Calculations on In2Se in Pnnm with r2SCAN yield an electronic density of states near the Fermi level (within about 0.4 eV) of 0.292 states/eV per atom.

As measured, SrO (Fm-3m) has an electron mass of 0.77 m_e (polaron, Hall mobility). Calculations on rock-salt SrO in Fm-3m with TASK yield an average electron effective mass of 0.53 m₀.

Calculations on V4WC4N in R-3m with r2SCAN+rVV10 yield an electronic density of states near the Fermi level (within about 0.2 eV) of 0.496 states/eV per atom.

With MS-B86bl, we obtain for Ga4AlN2As3 in R3m an electronic density of states near the Fermi level (within about 0.2 eV) of 0.062 states/eV per atom.

Calculations on BaRu2Ge2 in Fddd with PBEsol+DMFT yield a largest persistent d-electron local moment in the paramagnet of 0.000 μB, a largest unscreened (instantaneous) d-shell local moment of 1.425 μB and a quasiparticle mass renormalization of 1.126.

With MACE-MPA-0 (machine-learned potential), we obtain for CaAlCl5 in C2/c an enthalpy of formation of -1.93 eV/atom.

Calculations on Na4CdAs2 in R-3m with LAK (remark: doubtful: it includes the strain energy of another functional's geometry) yield an enthalpy of formation of -0.50 eV/atom.

With SCAN, we obtain for TiPd2 in I4/mmm (P = 5 GPa) an electronic density of states near the Fermi level (within about 0.2 eV) of 0.638 states/eV per atom and an average band velocity magnitude at EF of 3.420 10⁵ m/s.

Calculations on AuGaSe2 in Ibam with HSE06+D3 yield a volume per atom of 23.5 Å³ per atom.

With r2SCAN+rVV10, we obtain for Ti5Ir4Al in P4/mmm a volume per atom of 15.0 Å³ per atom.

Calculations on HfTi2Cr2N5 in R3m (R3m site ordering, fraction of unlike pairs = 30%) with HSE06 (remark: not the ground state) yield a calculated Eg of 0.00 eV.

Experimentally, Si (cubic, Fd-3m) has a band gap of 1.09 eV (300 K). With PBEsol, we obtain for Si-V (P6/mmm starting geometry) a calculated Eg of 0.00 eV.

Calculations on MgHg6Te7 in R3m with HSE06 yield a calculated lowest direct bandgap of 0.166 eV.

With HSE06, we obtain for Ru6PtNi2 in P-3m1 an enthalpy of formation of 0.19 eV/atom.

Calculations on Ag2PdO2 in Immm ((010) biaxial strain, ε∥ = +2%, ε⊥ = 0) with PET-MAD-S 1.6 (machine-learned potential) yield an E_strain of 5.823 meV atom⁻¹ and a ⟨σ∥⟩ (tension positive) of 3.238 GPa.

With HISS, we obtain for TaCo4Al5 in P4/mmm an electronic density of states near the Fermi level (within about 0.2 eV) of 0.224 states/eV per atom, a polycrystalline shear modulus in the Voigt-Reuss-Hill approximation of 153.2 GPa, a Hill Young's modulus EH of 367.4 GPa, a stiffness matrix element C11 of 423.4 GPa, a stiffness matrix element C12 of 91.39 GPa and a stiffness matrix element C13 of 113.1 GPa.

With TM, we obtain for Mo6Al7 in R-3m a calculated Eg of 0.00 eV.

With PBEsol, we obtain for In3GaAs2Sb2 in Amm2 (-1% biaxial strain in the (010) plane) a volume per atom of 29.5 Å³ per atom.

With r2SCAN+D3(BJ), we obtain for KB6 in Pm-3m an electronic density of states near the Fermi level (within about 0.2 eV) of 0.203 states/eV per atom.

Calculations on RbNaGeF6 in P312 with PET-MAD-S 1.6 (machine-learned potential) yield a volume per atom of 17.3 Å³ per atom.

Calculations on AuCu8 in I4/mmm with SevenNet-l3i5 (machine-learned potential) yield a stiffness matrix element C44 of 58.69 GPa, a ν (Hill average) of 0.391, a longitudinal wave velocity of the polycrystalline aggregate of 4.389 km/s, a polycrystalline shear wave velocity of 1.855 km/s and a Debye temperature derived from elastic moduli of 268.6 K.

Calculations on TaPtNi2Al4 in R3m with PBEsol yield an enthalpy of formation of -0.52 eV/atom.

With EV93, we obtain for Ba3N2 in C2/m an electronic density of states near the Fermi level (within about 0.4 eV) of 0.580 states/eV per atom.

With PBEsol, we obtain for Mg2ZrRu4Ge in P4/mmm an enthalpy of formation of -0.21 eV/atom.

With PBEsol+DMFT, we obtain for LiRuO3 in R-3 a largest persistent d-electron local moment in the paramagnet of 1.208 μB and a largest unscreened (instantaneous) d-shell local moment of 2.012 μB.

Calculations on Cu2InSn in Amm2 with rVV10 (remark: doubtful: it includes the strain energy of another functional's geometry) yield a relative total energy (Pmmn phase taken as zero) of 26.08 meV atom⁻¹.

With SevenNet-0+D3(BJ) (machine-learned potential), we obtain for Bi8Te3 in R-3m (-3% uniaxial strain parallel to [0001]) a volume per atom of 33.8 Å³ per atom.

With r2SCAN+rVV10, we obtain for HfRuIn5 in P4/mmm an electronic density of states near the Fermi level (within about 0.2 eV) of 0.389 states/eV per atom.

Measurements on unstrained Mg2Ge (antifluorite, Fm-3m) find a smallest direct gap of 1.64 eV (E0 transition at k = 0, tentative assignment, electroreflectance). Calculations on antifluorite Mg2Ge in Fm-3m (-1% uniaxial strain parallel to [001]) with HSE06 yield a calculated lowest direct bandgap of 1.783 eV, a median optical excitation energy of 3.474 eV, an E_strain of 0.801 meV atom⁻¹ and a tension-positive uniaxial stress of -1.097 GPa.

With r2SCAN+rVV10, we obtain for C5H8F4N2O in C2/c ((001) biaxial strain, ε∥ = +1.5%, ε⊥ = 0) an E_strain of 0.424 meV atom⁻¹ and a ⟨σ∥⟩ (tension positive) of 0.454 GPa.

Calculations on TiSnS2Se2 in Cm with r2SCAN yield an electronic density of states near the Fermi level (within about 0.2 eV) of 0.195 states/eV per atom.

Calculations on BaGd2Se3 in P-3m1 (at the lattice parameters of BaLa2Se3) with PBEsol yield a net magnetic moment μ of 2.26 μB/atom.